First-principles data

* Mn₂NiSi (F4̄3m): r2SCAN meta-GGA plasma frequency 3.67 eV, rms Fermi velocity 3.14 ×10⁵ m/s, resistivity times mean free path 12.8 ×10⁻¹⁶ Ω m², spin polarisation of current -11 %
* AgSeF₆ (P312): r2SCAN meta-GGA plasma frequency 2.12 eV, rms Fermi velocity 3.08 ×10⁵ m/s, resistivity times mean free path 34.2 ×10⁻¹⁶ Ω m², lowest plasma frequency 1.88 eV, highest plasma frequency 2.54 eV, resistivity times mean free path along best axis 23.8 ×10⁻¹⁶ Ω m²
* Pd4Ag3Ga (I4/mmm): r2SCAN meta-GGA plasma frequency 5.17 eV, rms Fermi velocity 8.05 ×10⁵ m/s, resistivity times mean free path 16.0 ×10⁻¹⁶ Ω m², lowest plasma frequency 4.93 eV, highest plasma frequency 5.63 eV, resistivity times mean free path along best axis 13.4 ×10⁻¹⁶ Ω m²
* HfFeIrIn (F4̄3m): r2SCAN meta-GGA plasma frequency 1.80 eV, rms Fermi velocity 2.28 ×10⁵ m/s, resistivity times mean free path 37.7 ×10⁻¹⁶ Ω m²
* Pt₅InAs (P4/mmm): r2SCAN meta-GGA plasma frequency 3.00 eV, rms Fermi velocity 6.63 ×10⁵ m/s, resistivity times mean free path 41.2 ×10⁻¹⁶ Ω m², lowest plasma frequency 2.81 eV, highest plasma frequency 3.36 eV, resistivity times mean free path along best axis 31.8 ×10⁻¹⁶ Ω m²
* NbMo3Fe8 (P3m1): r2SCAN meta-GGA plasma frequency 2.69 eV, rms Fermi velocity 2.49 ×10⁵ m/s, resistivity times mean free path 17.9 ×10⁻¹⁶ Ω m², lowest plasma frequency 2.65 eV, highest plasma frequency 2.70 eV, resistivity times mean free path along best axis 17.0 ×10⁻¹⁶ Ω m²
* WMoNiRu (Pmmm): r2SCAN meta-GGA plasma frequency 6.14 eV, rms Fermi velocity 5.61 ×10⁵ m/s, resistivity times mean free path 8.37 ×10⁻¹⁶ Ω m², lowest plasma frequency 5.96 eV, highest plasma frequency 6.31 eV, resistivity times mean free path along best axis 7.89 ×10⁻¹⁶ Ω m²
* Mg4Zn3 (P6/mmm): r2SCAN meta-GGA plasma frequency 6.49 eV, rms Fermi velocity 9.53 ×10⁵ m/s, resistivity times mean free path 12.2 ×10⁻¹⁶ Ω m², lowest plasma frequency 6.44 eV, highest plasma frequency 6.52 eV, resistivity times mean free path along best axis 12.2 ×10⁻¹⁶ Ω m²
* EuCoGe₃ (I4mm): r2SCAN meta-GGA plasma frequency 2.90 eV, rms Fermi velocity 3.43 ×10⁵ m/s, resistivity times mean free path 21.0 ×10⁻¹⁶ Ω m², lowest plasma frequency 2.70 eV, highest plasma frequency 3.27 eV, resistivity times mean free path along best axis 16.6 ×10⁻¹⁶ Ω m²
* ScCr₆Si₆ (P6/mmm): r2SCAN meta-GGA plasma frequency 4.09 eV, rms Fermi velocity 3.92 ×10⁵ m/s, resistivity times mean free path 12.1 ×10⁻¹⁶ Ω m², lowest plasma frequency 3.55 eV, highest plasma frequency 4.99 eV, resistivity times mean free path along best axis 8.39 ×10⁻¹⁶ Ω m²
* Ca5Zn4In (P4/mmm): r2SCAN meta-GGA plasma frequency 5.66 eV, rms Fermi velocity 7.36 ×10⁵ m/s, resistivity times mean free path 12.2 ×10⁻¹⁶ Ω m², lowest plasma frequency 5.24 eV, highest plasma frequency 5.86 eV, resistivity times mean free path along best axis 11.3 ×10⁻¹⁶ Ω m²
* Ni₁₂As₅ (I4/m): r2SCAN meta-GGA plasma frequency 3.03 eV, rms Fermi velocity 2.71 ×10⁵ m/s, resistivity times mean free path 16.0 ×10⁻¹⁶ Ω m², lowest plasma frequency 2.73 eV, highest plasma frequency 3.56 eV, resistivity times mean free path along best axis 11.1 ×10⁻¹⁶ Ω m²
* SrMg4Au (Pmma): r2SCAN meta-GGA plasma frequency 4.27 eV, rms Fermi velocity 6.41 ×10⁵ m/s, resistivity times mean free path 18.5 ×10⁻¹⁶ Ω m², lowest plasma frequency 2.94 eV, highest plasma frequency 5.09 eV, resistivity times mean free path along best axis 13.5 ×10⁻¹⁶ Ω m²
* Au₈GaSi₂ (C2/m): r2SCAN meta-GGA plasma frequency 4.69 eV, rms Fermi velocity 7.75 ×10⁵ m/s, resistivity times mean free path 18.4 ×10⁻¹⁶ Ω m², lowest plasma frequency 4.04 eV, highest plasma frequency 5.26 eV, resistivity times mean free path along best axis 14.7 ×10⁻¹⁶ Ω m²
* V₆Mo (C2/m): r2SCAN meta-GGA plasma frequency 3.91 eV, rms Fermi velocity 2.58 ×10⁵ m/s, resistivity times mean free path 9.23 ×10⁻¹⁶ Ω m², lowest plasma frequency 3.55 eV, highest plasma frequency 4.35 eV, resistivity times mean free path along best axis 7.98 ×10⁻¹⁶ Ω m²
* Mg5Au3Sn (P63/mcm): r2SCAN meta-GGA plasma frequency 5.04 eV, rms Fermi velocity 8.03 ×10⁵ m/s, resistivity times mean free path 17.1 ×10⁻¹⁶ Ω m², lowest plasma frequency 4.85 eV, highest plasma frequency 5.39 eV, resistivity times mean free path along best axis 15.3 ×10⁻¹⁶ Ω m²
* Co₃RuSb₈ (P2/m): r2SCAN meta-GGA plasma frequency 2.36 eV, rms Fermi velocity 4.63 ×10⁵ m/s, resistivity times mean free path 41.9 ×10⁻¹⁶ Ω m², lowest plasma frequency 1.12 eV, highest plasma frequency 3.62 eV, resistivity times mean free path along best axis 17.8 ×10⁻¹⁶ Ω m²
* Sr₃Ag₂In₇ (R3̄m): r2SCAN meta-GGA plasma frequency 4.97 eV, rms Fermi velocity 7.87 ×10⁵ m/s, resistivity times mean free path 16.7 ×10⁻¹⁶ Ω m², lowest plasma frequency 3.99 eV, highest plasma frequency 5.40 eV, resistivity times mean free path along best axis 14.6 ×10⁻¹⁶ Ω m²
* Sr6CaMg (I4/mmm): r2SCAN meta-GGA plasma frequency 2.64 eV, rms Fermi velocity 3.83 ×10⁵ m/s, resistivity times mean free path 30.0 ×10⁻¹⁶ Ω m², lowest plasma frequency 2.56 eV, highest plasma frequency 2.79 eV, resistivity times mean free path along best axis 27.2 ×10⁻¹⁶ Ω m²
* VCoIr₆ (P4/mmm): r2SCAN meta-GGA plasma frequency 4.15 eV, rms Fermi velocity 3.33 ×10⁵ m/s, resistivity times mean free path 11.1 ×10⁻¹⁶ Ω m², lowest plasma frequency 3.96 eV, highest plasma frequency 4.50 eV, resistivity times mean free path along best axis 8.95 ×10⁻¹⁶ Ω m²
* Nb₂V₄Sn₃C₃ (C2/c): r2SCAN meta-GGA plasma frequency 2.85 eV, rms Fermi velocity 3.01 ×10⁵ m/s, resistivity times mean free path 20.9 ×10⁻¹⁶ Ω m², lowest plasma frequency 1.75 eV, highest plasma frequency 3.33 eV, resistivity times mean free path along best axis 15.6 ×10⁻¹⁶ Ω m²
* Sc₃Mg₃Pd₂ (P6̄2m): r2SCAN meta-GGA plasma frequency 3.44 eV, rms Fermi velocity 3.77 ×10⁵ m/s, resistivity times mean free path 17.0 ×10⁻¹⁶ Ω m², lowest plasma frequency 3.40 eV, highest plasma frequency 3.53 eV, resistivity times mean free path along best axis 16.3 ×10⁻¹⁶ Ω m²
* NbPd12Cu6 (R-3): r2SCAN meta-GGA plasma frequency 3.21 eV, rms Fermi velocity 4.00 ×10⁵ m/s, resistivity times mean free path 20.9 ×10⁻¹⁶ Ω m², lowest plasma frequency 2.97 eV, highest plasma frequency 3.65 eV, resistivity times mean free path along best axis 16.8 ×10⁻¹⁶ Ω m²
* SrMgPdGa (R3m): r2SCAN meta-GGA plasma frequency 4.49 eV, rms Fermi velocity 6.67 ×10⁵ m/s, resistivity times mean free path 17.9 ×10⁻¹⁶ Ω m², lowest plasma frequency 2.43 eV, highest plasma frequency 5.23 eV, resistivity times mean free path along best axis 13.9 ×10⁻¹⁶ Ω m²